Simulation summary

| crystal | system | functional | shortest Hf–O bond length [Å] | longest Hf–O bond [Å] | Hf–F bond length to the adsorbate [Å] |
|---|---|---|---|---|---|
| hydroxylated monoclinic HfO2(-111), with 2.3 terminal OH and 2.3 bridging OH per nm² | surface Hf atom (bonded to 6 O, and to F of the adsorbate; 1.9 Å below the adsorbate-free surface's top heavy atom) beside intact adsorbed SF6, coverage 0.76 per nm² | r2SCAN+rVV10 | 1.97 | 2.28 | 2.59 |